| Crystal | Symmetry | Theory | E_form [eV/atom] |
|---|---|---|---|
| triclinic Nb₃Ti₂C | P1̄ | DFT (r2SCAN) | -0.3 |
| monoclinic LiHf₂O₆B | Pc | DFT (r2SCAN) | -3.2 |
| CaZr5C3 | P-1 | DFT (r2SCAN) | -0.7 |
| triclinic CoY₂Se₂F₄ | P1̄ | r2SCAN+rVV10 | -3.1 |
| Ni2AlZr2N5 | Pm | DFT (r2SCAN) | -1.1 |
| tetragonal AuTlSe₂ | P4/mbm | r2SCAN+rVV10 | -0.2 |
| BiNbSb2Te6 | P3 | r2SCAN+rVV10 | -0.2 |
| orthorhombic Co₂MnW | Cmcm | DFT (r2SCAN) | 0.0 |